First-principles data

| Formula | Space group | Case | Functional | Result |
|---|---|---|---|---|
| ScCu2Al3 | P6/mmm, No. 191 | neutral Sc_Cu, supercell size: 36 atoms | HSE | average DOS within approximately ±0.4 eV of the Fermi level 0.316 states/eV per atom |
| MgRu2B2 | P4/mbm, No. 127 | Pt_Ru, 1-in-12 replacement | r²SCAN | average DOS within approximately ±0.4 eV of the Fermi level 0.327 states/eV per atom |
| Mg14YMn | P-6m2, No. 187 | neutral Y_Mg (next to 10 Mg, 1 Mn and 1 Y), supercell size: 32 atoms | BEEF-vdW | average DOS within approximately ±0.4 eV of the Fermi level 0.586 states/eV per atom; spin polarization near the Fermi level -12.88 %; total spin moment m_s of the cell 7.872 μ_B; maximum atom-resolved spin moment 3.836 μ_B |
| Hf4Ir3Cu | I4/mmm, No. 139 | Zr_Hf, 5% Zr doping | r²SCAN | average DOS within approximately ±0.4 eV of the Fermi level 0.552 states/eV per atom |
| Ag3GaBi3S8 | R-3m | - | r²SCAN+D3(BJ)-ATM | average DOS within approximately ±0.4 eV of the Fermi level 0.272 states/eV per atom |
| SnGe5 | Pmm2 | neutral Sn vacancy, 24-atom cell | GGA-PBEsol | average DOS within approximately ±0.4 eV of the Fermi level 0.270 states/eV per atom |
| Y6FeSb2 | P-62m, No. 189 | Sn_Sb, 25% Sn doping | HISS | average DOS within approximately ±0.4 eV of the Fermi level 0.401 states/eV per atom; spin polarization near the Fermi level 12.90 %; total spin moment m_s of the cell 4.631 μ_B; maximum atom-resolved spin moment 2.743 μ_B |
| CaPd4Al6 | P-6m2, No. 187 | neutral V_Al (11-fold site), supercell size: 33 atoms | GGA-PBEsol | average DOS within approximately ±0.4 eV of the Fermi level 0.385 states/eV per atom |
| Y5SbBi4 | Immm, No. 71 | neutral V_Bi (site 2 of 2), supercell size: 30 atoms | r²SCAN+SOC | average DOS within approximately ±0.4 eV of the Fermi level 0.242 states/eV per atom |
| Sc3TiN4 | Cmmm | - | r²SCAN+D3(BJ)-ATM | average DOS within approximately ±0.4 eV of the Fermi level 0.190 states/eV per atom |
| β-molybdenum digermanide | - | - | LDA | average DOS within approximately ±0.4 eV of the Fermi level 0.263 states/eV per atom |
| D022 niobium trialuminide | I4/mmm, No. 139 | W_Al (site 2 of 2), 1-in-27 replacement | r²SCAN | average DOS within approximately ±0.4 eV of the Fermi level 0.299 states/eV per atom |
| Ti5In2Sn | I4/mmm | - | GGA-PBEsol | average DOS within approximately ±0.4 eV of the Fermi level 1.044 states/eV per atom |
| BaAg2Bi2 | P-1, No. 2 | In_Ag (6-fold site), 1-in-12 replacement | r²SCAN | average DOS within approximately ±0.4 eV of the Fermi level 0.232 states/eV per atom |
| Ti2TaC2N | P-3m1 | - | GGA-PBEsol | average DOS within approximately ±0.4 eV of the Fermi level 0.346 states/eV per atom |
| rock-salt indium(III) nitride | - | Pd_In, 12.5% Pd doping | GGA-PBEsol | average DOS within approximately ±0.4 eV of the Fermi level 0.109 states/eV per atom |
| Zr4PdAu | P4/mmm, No. 123 | - | GGA-PBEsol | average DOS within approximately ±0.4 eV of the Fermi level 0.662 states/eV per atom |
| Ir6Cu6Al11Ga | P1, No. 1 | intermediate pair configuration | HSE | average DOS within approximately ±0.4 eV of the Fermi level 0.064 states/eV per atom |
| Y6Zn5Al | Cmmm, No. 65 | - | GGA-PBEsol | average DOS within approximately ±0.4 eV of the Fermi level 0.842 states/eV per atom; Voigt–Reuss–Hill shear modulus 37.14 GPa; polycrystalline Young's modulus (Hill) 93.99 GPa; ν (Hill average) 0.266; polycrystalline P-wave velocity 4.567 km s⁻¹; isotropic aggregate V_S 2.580 km s⁻¹ |
| β-Ti3Au | Pm-3n | Ca substituting for Ti, 1 in 24 | r²SCAN | average DOS within approximately ±0.4 eV of the Fermi level 1.091 states/eV per atom |
| Ti10Si7 | P-31m | - | r²SCAN+D3(BJ)-ATM | average DOS within approximately ±0.4 eV of the Fermi level 0.664 states/eV per atom |
| CoIrSb2O8 | P-1, No. 2 | - | LDA | average DOS within approximately ±0.4 eV of the Fermi level 0.502 states/eV per atom |
| Sc2Fe3Ir | R-3m | Ni substituting for Fe, 1 in 12 | HSE | average DOS within approximately ±0.4 eV of the Fermi level 0.315 states/eV per atom; spin polarization near the Fermi level -18.58 %; total spin moment m_s of the cell 26.18 μ_B; maximum atom-resolved spin moment 3.013 μ_B |
| Ni10Au2In3Co | Pmmm, No. 47 | - | r²SCAN | average DOS within approximately ±0.4 eV of the Fermi level 0.793 states/eV per atom; spin polarization near the Fermi level -57.60 %; maximum atom-resolved spin moment 2.256 μ_B; E_mix (ref. Ni5AuIn2 and Ni5AuCo2, both I4/mmm) 20.66 meV atom⁻¹ |